Formula & System & Theory & Electron work function [eV] \\
\hline
Ti₂TaBi & slab cut parallel to the (110) plane, around 12 angstroms thick, outermost bismuth swapped out for arsenic & HSE12s & 4.1 \\
Au₆Cu₅In & slab cut parallel to the (001) plane, ≈13-Å-thick layer, film plane {110} in the underlying cubic frame, outermost Au exchanged for Ni & N12 & 4.4 \\